First-principles data

1. In2GaAlTe4 in C2, no. 5: r2SCAN+rVV10 electron density of states mass 1.6 m_e, effective density of conduction states at 300 K 5.1e+19 per cm³, distance to the next conduction band 0.66 eV, hole mass 0.76 m_e, hole density of states mass 2.1 m_e, effective density of valence states at 300 K 7.4e+19 per cm³
2. Rb3NaCe2Te6 in C2/m: r2SCAN+rVV10 electron density of states mass 29 m_e, effective density of conduction states at 300 K 3.8e+21 per cm³, distance to the next conduction band 0.00 eV, hole mass 2.6 m_e, hole density of states mass 8.2 m_e, effective density of valence states at 300 K 5.9e+20 per cm³
3. La4CrOS6 in Cm: r2SCAN electron density of states mass 1.8 m_e, effective density of conduction states at 300 K 6.2e+19 per cm³, distance to the next conduction band of its spin 0.92 eV, distance to the conduction bottom of the other spin 0.10 eV, hole mass 2.4 m_e, hole density of states mass 1.5 m_e
4. C36H34N2NiO6 in P-1, no. 2: r2SCAN+rVV10 electron density of states mass 2.5 m_e, effective density of conduction states at 300 K 1e+20 per cm³, distance to the next conduction band of its spin 0.69 eV, distance to the conduction bottom of the other spin 0.00 eV, hole mass 13 m_e, hole density of states mass 7.5 m_e
5. Pb3Al2F12 in P2_1/c, no. 14: r2SCAN electron density of states mass 1.4 m_e, effective density of conduction states at 300 K 4e+19 per cm³, distance to the next conduction band 0.10 eV, hole mass 26 m_e, hole density of states mass 16 m_e, effective density of valence states at 300 K 1.6e+21 per cm³
6. Na2Al2SnO6 in P-31m, no. 162: r2SCAN electron density of states mass 0.43 m_e, effective density of conduction states at 300 K 7.2e+18 per cm³, distance to the next conduction band 3.45 eV, hole mass 5.7 m_e, hole density of states mass 12 m_e, effective density of valence states at 300 K 1.1e+21 per cm³
7. Na2SrCeBr8 in P2/m, no. 10: r2SCAN+rVV10 electron density of states mass 32 m_e, effective density of conduction states at 300 K 4.6e+21 per cm³, distance to the next conduction band 0.13 eV, hole mass 7.4 m_e, hole density of states mass 10 m_e, effective density of valence states at 300 K 8e+20 per cm³
8. Ce2Cu2O2TeSe in P4mm, no. 99: r2SCAN electron density of states mass 1.2 m_e, effective density of conduction states at 300 K 3.4e+19 per cm³, distance to the next conduction band of its spin 0.15 eV, distance to the conduction bottom of the other spin 0.48 eV, hole mass 13 m_e, hole density of states mass 5.5 m_e
9. ZrO2 in Pnma: r2SCAN electron density of states mass 4.6 m_e, effective density of conduction states at 300 K 2.4e+20 per cm³, distance to the next conduction band 0.00 eV, hole mass 2.2 m_e, hole density of states mass 4.0 m_e, effective density of valence states at 300 K 2e+20 per cm³
10. MnTi4(PO4)6 in R-3: r2SCAN+U electron density of states mass 17 m_e, effective density of conduction states at 300 K 1.7e+21 per cm³, distance to the next conduction band of its spin 0.00 eV, distance to the conduction bottom of the other spin 0.02 eV, hole mass 4.6 m_e, hole density of states mass 7.1 m_e
11. PuBr4 (plutonium tetrabromide) in C2/c, no. 15: r2SCAN+rVV10 electron density of states mass 6.2 m_e, effective density of conduction states at 300 K 3.9e+20 per cm³, distance to the next conduction band of its spin 0.00 eV, distance to the conduction bottom of the other spin 1.31 eV, hole mass 2.9 m_e, hole density of states mass 3.1 m_e
12. MnSiF6 (manganese hexafluorosilicate) in R-3, no. 148: r2SCAN+U electron density of states mass 0.59 m_e, effective density of conduction states at 300 K 1.1e+19 per cm³, distance to the next conduction band of its spin 0.42 eV, distance to the next valence band of its spin 0.00 eV